{"compound": "amorphous indium gallium zinc oxide with an atomic ratio of In:Ga:Zn = 4:1:1", "system": "O atom (neighbours In at 2.09 Å (which has 5 O), In at 2.18 Å (5 O), In at 2.27 Å (5 O), In at 2.41 Å (5 O); 2.61 Å from the defect) at an O vacancy (charge 0; the missing O was bonded to 2 In and 1 Ga; nearest metals In at 1.6 Å, In at 1.8 Å, Ga at 2.8 Å, In at 3.2 Å and In at 3.9 Å)", "method": "LAK with a full core hole on r2SCAN geometries", "remark": "such values missed their lab check; a learned potential made the glass; includes a lasting rearrangement of the glass", "shift of the onset of the O K-edge absorption (relative to the same atom without the defect) [eV]": -0.17, "shift of the centroid of the O K-edge absorption (relative to the same atom without the defect) [eV]": -0.29}
{"compound": "InGaZnO₄ in the amorphous phase", "system": "O atom (of a hydroxyl; neighbours Ga at 1.87 Å (which has 5 O), In at 2.10 Å (6 O); H at 0.995 Å; 1.0 Å from the defect) at interstitial H (charge +1; as a hydroxyl; nearest metals Ga at 2.3 Å, In at 2.6 Å, Ga at 2.6 Å, Zn at 2.7 Å and Ga at 2.9 Å)", "method": "LAK with a full core hole on r2SCAN geometries", "remark": "such values missed their lab check; a learned potential made the glass", "shift of the onset of the O K-edge absorption (relative to the same atom without the defect) [eV]": 2.53, "shift of the centroid of the O K-edge absorption (relative to the same atom without the defect) [eV]": 1.06}
{"compound": "amorphous In-Ga-Zn oxide (In:Ga:Zn = 2:1:1)", "system": "O atom (neighbours Ga at 1.84 Å (which has 4 O), Zn at 1.92 Å (4 O), In at 2.17 Å (6 O), In at 2.59 Å (5 O); 2.63 Å from the defect) at an O vacancy (charge 0; the missing O was bonded to 2 In and 1 Ga; nearest metals In at 1.6 Å, In at 1.8 Å, In at 2.7 Å, Ga at 2.8 Å and Ga at 3.4 Å)", "method": "LAK with a full core hole on r2SCAN geometries", "remark": "such values missed their lab check; a learned potential made the glass", "shift of the onset of the O K-edge absorption (relative to the same atom without the defect) [eV]": -0.10, "shift of the centroid of the O K-edge absorption (relative to the same atom without the defect) [eV]": -0.20}
{"compound": "amorphous indium gallium zinc oxide with an atomic ratio of In:Ga:Zn = 3:1:1", "system": "O atom (neighbours Zn at 1.89 Å (which has 3 O), Zn at 1.97 Å (4 O), Zn at 2.04 Å (4 O), Zn at 2.12 Å (4 O); 3.14 Å from the defect) at an O vacancy (charge +2; the missing O was bonded to 1 In and 3 Zn; nearest metals Zn at 2.2 Å, Zn at 2.6 Å, In at 2.7 Å, Zn at 2.7 Å and Zn at 3.3 Å)", "method": "r2SCAN with a full core hole", "remark": "such values missed their lab check; a learned potential made the glass", "shift of the onset of the O K-edge absorption (relative to the same atom without the defect) [eV]": -0.22, "shift of the centroid of the O K-edge absorption (relative to the same atom without the defect) [eV]": 0.11}
{"compound": "amorphous ternary oxide containing indium and zinc in a mole ratio of 1 to 3", "system": "O atom (neighbours Zn at 1.94 Å (which has 4 O), Zn at 1.98 Å (4 O), Zn at 1.99 Å (5 O), Zn at 2.15 Å (4 O); 3.55 Å from the defect) at an O vacancy (charge 0; the missing O was bonded to 4 Zn; nearest metals Zn at 1.5 Å, Zn at 1.9 Å, Zn at 2.2 Å, Zn at 2.3 Å and Zn at 3.3 Å)", "method": "r2SCAN with a full core hole", "remark": "such values missed their lab check; a learned potential made the glass; includes a lasting rearrangement of the glass", "shift of the onset of the O K-edge absorption (relative to the same atom without the defect) [eV]": -0.20, "shift of the centroid of the O K-edge absorption (relative to the same atom without the defect) [eV]": -0.02}
{"compound": "amorphous indium gallium zinc oxide with an atomic ratio of In:Ga:Zn = 1:3:6", "system": "O atom (neighbours Ga at 1.82 Å (which has 4 O), Zn at 1.95 Å (4 O), Zn at 1.99 Å (4 O); 2.77 Å from the defect) at an O vacancy (charge +2; the missing O was bonded to 1 In, 2 Ga and 1 Zn; nearest metals Zn at 2.3 Å, In at 2.6 Å, Ga at 2.8 Å, Ga at 2.9 Å and Ga at 3.1 Å)", "method": "r2SCAN with half a core hole", "remark": "such values missed their lab check; a learned potential made the glass", "shift of the onset of the O K-edge absorption (relative to the same atom without the defect) [eV]": -0.40, "shift of the centroid of the O K-edge absorption (relative to the same atom without the defect) [eV]": -0.40}
{"compound": "amorphous ternary oxide containing indium and gallium in a mole ratio of 1 to 1", "system": "O atom (neighbours Ga at 1.86 Å (which has 3 O), Ga at 1.94 Å (5 O), In at 2.07 Å (7 O); 3.32 Å from the defect) at an O vacancy (charge 0; the missing O was bonded to 1 In and 2 Ga; nearest metals Ga at 1.6 Å, In at 1.6 Å, Ga at 2.7 Å, Ga at 3.0 Å and In at 3.2 Å)", "method": "r2SCAN with a full core hole", "remark": "such values missed their lab check; a learned potential made the glass", "shift of the onset of the O K-edge absorption (relative to the same atom without the defect) [eV]": -0.39, "shift of the centroid of the O K-edge absorption (relative to the same atom without the defect) [eV]": -0.10}
{"compound": "amorphous ternary oxide containing indium and gallium in a mole ratio of 3 to 1", "system": "O atom (neighbours Ga at 1.88 Å (which has 4 O), Ga at 1.91 Å (4 O), In at 2.19 Å (5 O), In at 2.55 Å (6 O); 2.25 Å from the defect) at an O vacancy (charge +2; the missing O was bonded to 4 In and 1 Ga; nearest metals Ga at 2.2 Å, In at 2.2 Å, In at 2.4 Å, In at 2.5 Å and In at 2.6 Å)", "method": "LAK with a full core hole on r2SCAN geometries", "remark": "such values missed their lab check; a learned potential made the glass; includes a lasting rearrangement of the glass", "shift of the onset of the O K-edge absorption (relative to the same atom without the defect) [eV]": 0.31, "shift of the centroid of the O K-edge absorption (relative to the same atom without the defect) [eV]": -0.18}
{"compound": "amorphous ternary oxide containing indium and zinc in a mole ratio of 1 to 1", "system": "O atom (neighbours Zn at 1.85 Å (which has 4 O), In at 2.13 Å (6 O), In at 2.19 Å (6 O); 3.82 Å from the defect) at an O vacancy (charge 0; the missing O was bonded to 4 In; nearest metals In at 1.7 Å, In at 2.2 Å, In at 2.3 Å, In at 2.6 Å and Zn at 3.1 Å)", "method": "r2SCAN with half a core hole", "remark": "such values missed their lab check; a learned potential made the glass; includes a lasting rearrangement of the glass", "shift of the onset of the O K-edge absorption (relative to the same atom without the defect) [eV]": -0.22, "shift of the centroid of the O K-edge absorption (relative to the same atom without the defect) [eV]": 0.32}
{"compound": "In₂O₃ in the amorphous phase", "system": "O atom (neighbours In at 2.16 Å (which has 5 O), In at 2.16 Å (5 O), In at 2.23 Å (5 O), In at 2.28 Å (5 O); 2.29 Å from the defect) at an O vacancy (charge +2; the missing O was bonded to 4 In; nearest metals In at 2.2 Å, In at 2.4 Å, In at 2.4 Å, In at 2.7 Å and In at 4.0 Å)", "method": "LAK with a full core hole on r2SCAN geometries", "remark": "such values missed their lab check; a learned potential made the glass", "shift of the onset of the O K-edge absorption (relative to the same atom without the defect) [eV]": 0.11, "shift of the centroid of the O K-edge absorption (relative to the same atom without the defect) [eV]": -0.29}
{"compound": "amorphous indium gallium zinc oxide with an atomic ratio of In:Ga:Zn = 2:2:1", "system": "O atom (of a hydroxyl; neighbours Ga at 1.91 Å (which has 5 O), Zn at 2.08 Å (5 O); H at 0.971 Å; 0.97 Å from the defect) at interstitial H (charge +1; as a hydroxyl; nearest metals Ga at 2.4 Å, Zn at 2.5 Å, Ga at 2.5 Å, Ga at 2.8 Å and In at 2.9 Å)", "method": "LAK with a full core hole on r2SCAN geometries", "remark": "such values missed their lab check; a learned potential made the glass; includes a lasting rearrangement of the glass", "shift of the onset of the O K-edge absorption (relative to the same atom without the defect) [eV]": 2.72, "shift of the centroid of the O K-edge absorption (relative to the same atom without the defect) [eV]": 0.74}
{"compound": "amorphous In-Ga-Zn oxide (In:Ga:Zn = 5:1:3)", "system": "O atom (neighbours Ga at 1.86 Å (which has 4 O), Zn at 1.98 Å (4 O), In at 2.19 Å (6 O), In at 2.21 Å (5 O); 3.99 Å from the defect) at an O vacancy (charge 0; the missing O was bonded to 3 In and 1 Zn; nearest metals In at 1.7 Å, In at 1.9 Å, Zn at 2.2 Å, In at 2.7 Å and In at 3.5 Å)", "method": "LAK with a full core hole on r2SCAN geometries", "remark": "such values missed their lab check; a learned potential made the glass", "shift of the onset of the O K-edge absorption (relative to the same atom without the defect) [eV]": 0.14, "shift of the centroid of the O K-edge absorption (relative to the same atom without the defect) [eV]": -0.24}
{"compound": "amorphous indium gallium zinc oxide with an atomic ratio of In:Ga:Zn = 1:1:4", "system": "O atom (neighbours Zn at 1.95 Å (which has 4 O), In at 2.11 Å (5 O), In at 2.18 Å (5 O), Zn at 2.21 Å (5 O); 2.82 Å from the defect) at an O vacancy (charge +2; the missing O was bonded to 1 In and 3 Zn; nearest metals Zn at 2.4 Å, Zn at 2.4 Å, Zn at 2.4 Å, In at 2.6 Å and Zn at 3.1 Å)", "method": "LAK with a full core hole on r2SCAN geometries", "remark": "such values missed their lab check; a learned potential made the glass; includes a lasting rearrangement of the glass", "shift of the onset of the O K-edge absorption (relative to the same atom without the defect) [eV]": -0.60, "shift of the centroid of the O K-edge absorption (relative to the same atom without the defect) [eV]": 0.02}
{"compound": "amorphous In-Ga-Zn oxide (In:Ga:Zn = 1:2:1)", "system": "O atom (of a hydroxyl; neighbours Ga at 1.87 Å (which has 4 O), Zn at 1.98 Å (4 O); H at 0.987 Å; 0.99 Å from the defect) at interstitial H (charge +1; as a hydroxyl; nearest metals Zn at 2.4 Å, Ga at 2.4 Å, In at 2.4 Å, Ga at 2.8 Å and In at 2.8 Å)", "method": "r2SCAN with half a core hole", "remark": "such values missed their lab check; a learned potential made the glass", "shift of the onset of the O K-edge absorption (relative to the same atom without the defect) [eV]": 1.95, "shift of the centroid of the O K-edge absorption (relative to the same atom without the defect) [eV]": 1.42}
{"compound": "Ga₂O₃ in the amorphous phase", "system": "O atom (neighbours Ga at 1.82 Å (which has 4 O), Ga at 1.89 Å (4 O), Ga at 2.11 Å (5 O); 2.31 Å from the defect) at an O vacancy (charge +2; the missing O was bonded to 4 Ga; nearest metals Ga at 2.1 Å, Ga at 2.2 Å, Ga at 2.3 Å, Ga at 2.4 Å and Ga at 3.3 Å)", "method": "LAK with a full core hole on r2SCAN geometries", "remark": "such values missed their lab check; a learned potential made the glass", "shift of the onset of the O K-edge absorption (relative to the same atom without the defect) [eV]": 0.10, "shift of the centroid of the O K-edge absorption (relative to the same atom without the defect) [eV]": -0.54}
{"compound": "amorphous indium gallium zinc oxide with an atomic ratio of In:Ga:Zn = 10:1:1", "system": "O atom (of a hydroxyl; neighbours In at 2.23 Å (which has 6 O), In at 2.35 Å (6 O), In at 2.41 Å (6 O); H at 0.971 Å; 0.97 Å from the defect) at interstitial H (charge +1; as a hydroxyl; nearest metals In at 2.5 Å, In at 2.6 Å, In at 2.6 Å, In at 2.9 Å and In at 3.1 Å)", "method": "r2SCAN with a full core hole", "remark": "such values missed their lab check; a learned potential made the glass", "shift of the onset of the O K-edge absorption (relative to the same atom without the defect) [eV]": 1.87, "shift of the centroid of the O K-edge absorption (relative to the same atom without the defect) [eV]": 1.00}
{"compound": "amorphous indium gallium zinc oxide with an atomic ratio of In:Ga:Zn = 4:2:3", "system": "O atom (neighbours Ga at 1.93 Å (which has 4 O), Zn at 1.94 Å (3 O), Zn at 2.00 Å (4 O), Zn at 2.16 Å (4 O); 2.61 Å from the defect) at an O vacancy (charge +2; the missing O was bonded to 2 In and 2 Zn; nearest metals Zn at 2.3 Å, In at 2.5 Å, Zn at 2.6 Å, In at 3.1 Å and In at 3.3 Å)", "method": "r2SCAN with a full core hole", "remark": "such values missed their lab check; a learned potential made the glass", "shift of the onset of the O K-edge absorption (relative to the same atom without the defect) [eV]": -0.24, "shift of the centroid of the O K-edge absorption (relative to the same atom without the defect) [eV]": -0.14}
{"compound": "amorphous indium gallium zinc oxide with an atomic ratio of In:Ga:Zn = 2:1:2", "system": "O atom (neighbours Ga at 1.93 Å (which has 4 O), Zn at 1.98 Å (4 O), Zn at 1.99 Å (5 O), In at 2.17 Å (6 O); 2.52 Å from the defect) at an O vacancy (charge 0; the missing O was bonded to 1 In, 1 Ga and 2 Zn; nearest metals Zn at 1.5 Å, Ga at 1.7 Å, In at 1.9 Å, Zn at 2.6 Å and Zn at 3.6 Å)", "method": "LAK with a full core hole on r2SCAN geometries", "remark": "such values missed their lab check; a learned potential made the glass", "shift of the onset of the O K-edge absorption (relative to the same atom without the defect) [eV]": -0.41, "shift of the centroid of the O K-edge absorption (relative to the same atom without the defect) [eV]": 0.01}